InSmBa2Se5 (Cmc21), r2SCAN+rVV10 optimized structure
functional: r²SCAN+U, with Sm³⁺ and U = 5 eV
theoretical band gap: 1.14 eV

Mn6HfGe6 (P6/mmm)
functional: r²SCAN with spin–orbit coupling
orbital moment per Mn atom (M ∥ c): 0.026 μ_B
orbital magnetic moment of manganese with spins along the a axis: 0.022 μ_B

CeIrH4 (C2/c), 193Ir Mössbauer spectrum
functional: r²SCAN
electric quadrupole splitting at the iridium nucleus: 12.86 mm/s
Vzz(Ir): 83.3 ×10²¹ V/m²
iridium electric field gradient (EFG) asymmetry parameter: 0.04

HfTl2Se3 (P21/m), V(Se), Wyckoff position 2e at (0.13, 0.25, 0.69)
functional: HSE06
remark: further charges may be stable
(2+/+) CTL above the VBM: 0.53 eV
(2+/+) CTL below the CBM: 0.49 eV
(+/0) CTL above the VBM: 0.73 eV
donor ionization energy (+/0): 0.30 eV

ilmenite BiNaO3, p-type transport
functional: HSE06 with spin–orbit coupling
remark: The holes are so heavy that they may hop rather than move in bands, which the calculation assumes
max. power factor/τ (T = 300 K): 14 ×10¹⁰ W/(m K² s)
max. power factor/τ (T = 600 K): 12 ×10¹⁰ W/(m K² s)
max. power factor/τ (T = 900 K): 10 ×10¹⁰ W/(m K² s)

PbSe(100)/GaS(0001) junction
functional: r²SCAN+rVV10 with HSE06 band edges
remark: this method missed its lab check
conduction-band offset (PbSe minus GaS): -0.47 eV

Pb(111) on Pb-terminated PbTiO3(100) (tetragonal perovskite type)
functional: r²SCAN+rVV10
interlayer distance at the interface: 3.10 angstrom

Zn4Au4Cu (I4/mmm), 197Au Mössbauer resonance
functional: r²SCAN
electric quadrupole splitting at the gold nucleus: -0.47 mm/s
Vzz(Au): -4.31 ×10²¹ V/m²
gold electric field gradient (EFG) asymmetry parameter: 0.44